First-principles data

Task: estimate the HSE06 ΔSCF on r2SCAN+rVV10 geometries result for a C atom (in C9H17HfN2O3; bonded to 3 H and N; one of 4 alike) of the adsorbed product of the step O-Hf(C5H5)(NMe2)2* + O3 → O-Hf(NMe2)2(C5H5O3)* (earlier: HfCp(NMe2)3 binds at O-H and loses NMe2 as HNMe2) on α-cristobalite SiO2(101) with 4.9 Q³ silanols/nm² (coverage 0.61 per nm²) (remark: not checked against measurements; the product may have lower forms).
Answer: core-level C 1s binding-energy shift (relative to C bonded to 3 H and N in gaseous HfCp(NMe2)3) 0.31 eV

Task: estimate the optB88-vdW//rev-vdW-DF2 result for the dissociation of adsorbed AlI3 into adsorbed AlI2 and I on Mo(111) (remark: this method puts whole depositions too far uphill).
Answer: reaction energy (each species adsorbed separately) -0.61 eV

Q: What does RPBE//rev-vdW-DF2 give for the reaction Ru(cymene)(chd)* → Ru(cyclo[CH2CHCHCHCHCH])(cymene)* + H* on Ru(0001) precovered with 5.7 NH per nm² (1.59 nm² cell, chd: 1,3-cyclohexadiene, cymene: p-cymene) (remark: any barrier to entering the layer is left out)?
A: The energy of the transition state relative to the gas-phase reactant is 1.83 eV.

Q: What does PBE0-D3(BJ) give for the gas-phase reaction CrO2(OiPr)2 → CrO2(OiPr) + OiPr (remark: not checked against measurements)?
A: The bond dissociation enthalpy at 298 K is 289.1 kJ/mol and the reaction entropy at 298 K and 1 bar is 216 J/(mol K).

Task: estimate the RPBE + transition-state theory with r2SCAN vibrations result for OsAl (Pm-3m) (0.2 at.% excess Os) (remark: the same calculation in r2SCAN missed its lab check on diffusion in compounds; uses lower magnetic states in which it wasn't relaxed; a lower path may exist).
Answer: Arrhenius activation energy at 300 °C of the net-transport (not tracer) diffusivity of Os 3.52 eV, log10 of the net-transport (not tracer) diffusivity of Os in cm²/s at 100 °C -54.4, log10 of the net-transport (not tracer) diffusivity of Os in cm²/s at 300 °C -37.9 and log10 of the net-transport (not tracer) diffusivity of Os in cm²/s at 400 °C -33.2

Q: What does ωB97X-D3(BJ) give for gaseous LiH⁻ (doublet, anion of: lithium hydride) (remark: more diffuse functions might bind the anion more)?
A: The zero-point energy is 0.074 eV and the harmonic wavenumber is 1201 cm-1.

Task: estimate the rev-vdW-DF2 result for CH2CNC adsorbed on Co/Si-terminated CoSi(100) (remark: this method missed its lab check).
Answer: formation energy (against CH4(g), NH3(g) and H2(g)) 4.24 eV

Q: What does transition-state theory on r2SCAN+rVV10 with PBEsol's prefactor give for a H monomer on Rh(111) (remark: this method missed its lab check on barriers; the slab's magnetism may be an artefact)?
A: The rate per path of hopping in the easiest direction (25 °C) is 1.7e+11 s⁻¹ and the rate per path of hopping in the easiest direction (100 °C) is 4.1e+11 s⁻¹.

Task: estimate the PBEsol result for Pt_5/AlN(10-10) (clean surface) (lowest form found, unreacted with the surface) (remark: the same calculation in r2SCAN+rVV10 missed its lab check; a larger cell may hold a lower, longer shape).
Answer: binding energy per atom against isolated adatoms (positive if bound) 0.86 eV, energy to detach one atom as an isolated adatom 1.16 eV, energy per atom relative to the bulk metal 1.09 eV and energy to split into adsorbed clusters of 3 and 2 atoms 2.02 eV

Task: estimate the transition-state theory on rev-vdW-DF2//r2SCAN+rVV10 result for the reaction Si-H* + MoO2Cl2 → Si-MoO2Cl* + HCl on H-passivated Si(110) with a single H bonded to every outermost Si atom (1.25 nm² cell, gas at 10 Pa) (remark: this method missed its lab check on sticking probabilities; a higher saddle may lie on the way; a spin crossing wasn't calculated; from a constrained structure, not a true saddle; with estimated vibrations).
Answer: Arrhenius activation energy of the reaction from the adsorbed state (250 °C) 0.94 eV, log10 of the rate constant of the reaction from the adsorbed state in s⁻¹ (250 °C) 2.8 and log10 of the reaction probability per collision (250 °C) -11.4

Q: What does optB88-vdW//rev-vdW-DF2 give for the reaction Al(iPr-amd)(C2H5)2* → Al(iPr-amd)(C2H5)* + C2H5* on Al-terminated θ-CuAl2(001) (iPr-amd: N,N'-diisopropylacetamidinate) (remark: the same calculation in rev-vdW-DF2 missed its lab check)?
A: The activation barrier from the adsorbed reactant is 0.76 eV and the energy of the transition state relative to the gas-phase reactant is -0.43 eV.

Task: estimate the PBEsol result for a vacant surface lattice site on (311)-oriented fcc Ir (ideal cut) (remark: the same calculation in r2SCAN missed its lab check on pure metals' adatoms).
Answer: migration barrier (along [0-11]) 2.00 eV, activation energy of diffusion, formation plus migration (along [0-11]) 2.65 eV, migration barrier (across [0-11]) 2.14 eV and activation energy of diffusion, formation plus migration (across [0-11]) 2.79 eV

Q: What does r2SCAN ΔSCF on r2SCAN+rVV10 geometries give for a surface Zn atom (bonded to 4 O; 1.8 Å below the adsorbate-free surface's top heavy atom) beside reacted GaEt3 (split into C4H10Ga (on O) and C2H5 (on Ga)) on bare amorphous InGaZnO4 substrate (coverage 0.86 per nm²) (remark: its lab check passed, but had no case like this; one small patch, and a learned potential made the glass; other products may be lower)?
A: The core-level Zn 2p3/2 binding-energy shift (relative to the substrate's own line) is 0.35 eV, the initial-state part of the Zn 2p3/2 shift (relative to the substrate's own line) is 0.23 eV and the final-state (screening) part of the Zn 2p3/2 shift (relative to the substrate's own line) is 0.12 eV.

Task: estimate the ωB97X-D3(BJ) result for the gas-phase formation of WO2(C2H5)Cl and Zn(C2H5)Cl from WO2Cl2 and Zn(C2H5)2 via ligand exchange.
Answer: activation entropy at 298 K and 1 bar (from separated reactants, singlet path) -186.8 J/(mol K) and zero-point contribution to the activation enthalpy (from separated reactants, singlet path) 3.2 kJ/mol

Task: estimate the scalar-relativistic Hartree-Fock result for the Cr–Re pair (neutral atoms, isolated) (lowest electronic state found, relative to the separate atoms) (remark: not checked against measurements; lacks spin-orbit coupling, which matters here).
Answer: interaction energy (1.6 Å apart) 10.69 eV, interaction energy (1.8 Å apart) 5.594 eV and interaction energy (2 Å apart) 3.040 eV

Q: What does r2SCAN give for Ru on Nb's site in NbN (P-6m2) (remark: not checked against measurements)?
A: The solution energy (against bulk Ru and bulk Nb) is 3.82 eV.